Computed values

r2SCAN run on Ti2V3C4 [C2/m, No. 12], (001) facet, 12.7 Å film finished: surface energy = 2.38 J/m2
HSE06 run on NbIr2Cu [I4/mmm], (100) surface, 3.9 Å film (remark: doubtful: it includes the strain energy of another functional's geometry) finished: surface energy = 2.93 J/m2
PET-OMAD-S (machine-learned potential) run on BaZnO2 [Pnma], (100) surface, 14.9 Å film finished: surface energy = 0.96 J/m2
MS1 run on barium silicide [C2/m, No. 12], (010) facet, 4.2 Å film (remark: doubtful: it includes the strain energy of another functional's geometry) finished: surface energy = 0.58 J/m2
HISS run on ZrCuGa [P-6m2, No. 187], (11-20) facet, 6.2 Å film (remark: doubtful: it includes the strain energy of another functional's geometry) finished: surface energy = 2.02 J/m2
r2SCAN run on V2TiO5 [Cmcm, No. 63], (001) facet, 9.7 Å film finished: surface energy = 1.18 J/m2
PBEsol run on Al5P4Sb [I-4, No. 82], (100) facet, 13.3 Å film finished: surface energy = 1.35 J/m2
PBEsol run on Ti2Co2Cu [P4/mbm, No. 127], (100) facet, 10.0 Å film finished: surface energy = 2.42 J/m2
HSE06 run on In5P2Sb3 [Immm, No. 71], (010) facet, 5.8 Å film (remark: doubtful: it includes the strain energy of another functional's geometry) finished: surface energy = 0.27 J/m2
LDA run on Rb2CuAuCl6 [I4/mmm, No. 139], (100) facet, 3.5 Å film (remark: doubtful: it includes the strain energy of another functional's geometry) finished: surface energy = 0.29 J/m2
HSE06 run on TaNb2Ge2 [P4/mbm, No. 127], (100) facet, 6.8 Å film (remark: doubtful: it includes the strain energy of another functional's geometry) finished: surface energy = 2.40 J/m2
r2SCAN+rVV10 run on LiYS2 [I4_1/amd, No. 141], (101) facet, 9.7 Å film finished: surface energy = 0.69 J/m2